Simulation summary

Crystal, Symmetry, System, Functional, Real part of the film's complex refractive index at 319 nm, Film extinction coefficient at 319 nm
Cu2VO3(AsO4), Cc, "gap: HSE06, wavelength: 319, period: 87, width: 26, height: 131", "r2SCAN+U with the gap of HSE06, with independent particles", 2.34, 0.13